{"formula": "hexagonal yttrium zirconium nickel arsenide (Y5Zr3Ni16As12)", "sg": "P-62m, hexagonal", "case": "(11-20) surface plane, top layer Y2Ni3, then ZrAs2 and, on the other side, top layer 2 Ni, then 2 Y", "xc": "DFT-r2SCAN", "average surface formation energy [J/m^2]": 1.45, "mean direction-averaged surface stress (tensile positive) [N/m]": -0.6}
{"formula": "P4ON6", "sg": "Pnnm", "case": "N vacancy, site 8h at 0.18 0.88 0.3", "xc": "DD-RSH-CAM", "remark": "further charges may be stable", "donor level (+/0) above Ev [eV]": 2.82, "donor level (+/0) below Ec [eV]": 4.91, "acceptor level (0/−) above Ev [eV]": 3.88, "acceptor level (0/−) below Ec [eV]": 3.86, "transition level (−/3−) above Ev [eV]": 6.60, "transition level (−/3−) below Ec [eV]": 1.13}
{"formula": "h-boron nitride", "sg": "P63/mmc, hexagonal", "case": "boron–carbon complex (BN–CN)", "xc": "DFT-r2SCAN", "remark": "B_N–C_N(-3) may not be converged", "triple acceptor level (2−/3−) above Ev [eV]": 4.77}
{"formula": "monoclinic IGZO (InGaZnO4)", "sg": "P2/m, monoclinic", "case": "aluminum–vacancy complex (AlZn–VIn), ordered alloy", "xc": "DFT-HSE06", "remark": "Al_Zn–v_In(0) can rearrange into a lower defect; Al_Zn–v_In can rearrange into a lower defect; the host may rearrange around v_In(0)", "binding energy Eb (neutral pair from neutral constituents, positive if bound) [eV]": 1.72}
{"formula": "La3MnGa5O14", "sg": "P321", "case": "(10-10) surface, ending in O over La", "xc": "r2SCAN+U", "surface energy per unit area [J/m^2]": 1.09}
{"formula": "monoclinic titanium pyroarsenate (TiAs2O7)", "sg": "C2/c, monoclinic", "case": "oxygen self-interstitial (O_i)", "xc": "r2SCAN with HSE06 band edges", "zero-phonon transition energy for electron capture by the q = -1 defect [eV]": 2.30, "relaxation energy E_rel (electron capture, initial charge -1) [eV]": 1.56, "mean phonon energy ħω for electron capture at q = -1 [meV]": 66, "lower bound on the HR factor for electron capture at charge -1": 23.7, "classical NMP barrier (e⁻ capture, initial charge state -1) [eV]": 0.09}
{"formula": "monoclinic yttrium bismuth selenide (YBiSe3)", "sg": "P21/m, monoclinic", "case": "yttrium-site magnesium (MgY)", "xc": "DFT-HSE06", "acceptor level (0/−) above Ev [eV]": 0.01, "acceptor level (0/−) below Ec [eV]": 1.90}
{"formula": "baddeleyite-type hafnium oxide", "case": "sulfur–tin complex (SO–SnHf)", "xc": "PBE0", "remark": "the host may rearrange around S_O–Sn_Hf(+6); S_O–Sn_Hf(+6) may not be converged; a level of S_O–Sn_Hf may be missing", "transition level (6+/4+) above Ev [eV]": 1.30}